{"formula": "Ti5Mg2C3", "sg": "R-3m, rhombohedral", "xc": "DFT-r2SCAN", "⟨q_Bader⟩(Ti) [e]": 1.11, "⟨q_Bader⟩(C) [e]": -2.22}
{"formula": "Au2MgSrLi", "sg": "I-4m2, tetragonal", "xc": "DFT-r2SCAN", "⟨q_Bader⟩(Li) [e]": 0.86, "⟨q_Bader⟩(Sr) [e]": 1.41, "⟨q_Bader⟩(Mg) [e]": 1.42, "⟨q_Bader⟩(Au) [e]": -1.84}
{"formula": "C6H18HgMnN4Sb2Se5", "sg": "P-1", "xc": "r²SCAN+rVV10", "⟨q_Bader⟩(N) [e]": -1.17, "⟨q_Bader⟩(H) [e]": 0.16, "⟨q_Bader⟩(Hg) [e]": 0.38, "⟨q_Bader⟩(Mn) [e]": 1.35, "⟨q_Bader⟩(Sb) [e]": 0.94, "⟨q_Bader⟩(C) [e]": 0.32}
{"formula": "Ga3Cu2Mg", "sg": "Immm, orthorhombic", "xc": "DFT-r2SCAN", "⟨q_Bader⟩(Mg) [e]": 1.60, "⟨q_Bader⟩(Cu) [e]": -0.70, "⟨q_Bader⟩(Ga) [e]": -0.07}
{"formula": "GaLaO2S", "sg": "P4mm, tetragonal", "xc": "DFT-r2SCAN", "⟨q_Bader⟩(La) [e]": 2.06, "⟨q_Bader⟩(Ga) [e]": 1.82, "⟨q_Bader⟩(O) [e]": -1.33, "⟨q_Bader⟩(S) [e]": -1.21}
{"formula": "Zr2CrAg2S6", "sg": "P2/c, monoclinic", "xc": "DFT-r2SCAN", "⟨q_Bader⟩(Ag) [e]": 0.53, "⟨q_Bader⟩(Cr) [e]": 1.37, "⟨q_Bader⟩(Zr) [e]": 2.08, "⟨q_Bader⟩(S) [e]": -1.10}
{"formula": "LaNiBi2", "sg": "P4/nmm", "xc": "r²SCAN+rVV10", "⟨q_Bader⟩(La) [e]": 1.46, "⟨q_Bader⟩(Ni) [e]": -0.36, "⟨q_Bader⟩(Bi) [e]": -0.55}
{"formula": "Sr2Ga3Al5", "sg": "P-4m2", "xc": "DFT-r2SCAN", "⟨q_Bader⟩(Sr) [e]": 1.35, "⟨q_Bader⟩(Ga) [e]": -1.03, "⟨q_Bader⟩(Al) [e]": 0.08}
{"formula": "Al3Ag4Y2", "sg": "Fmmm, orthorhombic", "xc": "DFT-r2SCAN", "⟨q_Bader⟩(Y) [e]": 1.64, "⟨q_Bader⟩(Ag) [e]": -0.85, "⟨q_Bader⟩(Al) [e]": 0.03}
{"formula": "U2PaNa2S6", "sg": "C2/m, monoclinic", "xc": "r²SCAN+rVV10", "⟨q_Bader⟩(Na) [e]": 0.87, "⟨q_Bader⟩(Pa) [e]": 2.15, "⟨q_Bader⟩(U) [e]": 1.94, "⟨q_Bader⟩(S) [e]": -1.29}
{"formula": "Cr5InSe8", "sg": "F-43m, cubic", "xc": "DFT-r2SCAN", "⟨q_Bader⟩(In) [e]": 1.15, "⟨q_Bader⟩(Cr) [e]": 1.21, "⟨q_Bader⟩(Se) [e]": -0.90}
{"formula": "CePb2KBr8", "sg": "P2/m, monoclinic", "xc": "r²SCAN+U", "⟨q_Bader⟩(K) [e]": 0.85, "⟨q_Bader⟩(Pb) [e]": 1.25, "⟨q_Bader⟩(Ce) [e]": 2.01, "⟨q_Bader⟩(Br) [e]": -0.67}
{"formula": "Al2NbTa", "sg": "P4/mmm, tetragonal", "xc": "DFT-r2SCAN", "⟨q_Bader⟩(Ta) [e]": -0.36, "⟨q_Bader⟩(Nb) [e]": 0.10, "⟨q_Bader⟩(Al) [e]": 0.13}
{"formula": "SnZnTi4", "sg": "C2/m, monoclinic", "xc": "DFT-r2SCAN", "⟨q_Bader⟩(Ti) [e]": 0.58, "⟨q_Bader⟩(Zn) [e]": -1.01, "⟨q_Bader⟩(Sn) [e]": -1.33}
{"formula": "SnGa2Ag8", "sg": "Imm2, orthorhombic", "xc": "DFT-r2SCAN", "⟨q_Bader⟩(Ag) [e]": -0.10, "⟨q_Bader⟩(Ga) [e]": 0.28, "⟨q_Bader⟩(Sn) [e]": 0.26}
{"formula": "K3Ca2US6", "sg": "C2/m", "xc": "r²SCAN+rVV10", "⟨q_Bader⟩(K) [e]": 0.80, "⟨q_Bader⟩(Ca) [e]": 1.52, "⟨q_Bader⟩(U) [e]": 2.21, "⟨q_Bader⟩(S) [e]": -1.28}